Calculated properties

HISS gives W substituting for Mo in SrMo6Se8 (R-3) (1 in 12) (remark: doubtful: the cells may differ in a second way, such as a distortion that only some of them made, so their differences needn't come from the stated change) a mean density of states in a window of roughly ±0.4 eV centred on EF of 0.258 states/eV per atom.
TM predicts that rhombohedral In3Se4 (R-3m) has a mean density of states in a window of roughly ±0.4 eV centred on EF of 0.183 states/eV per atom.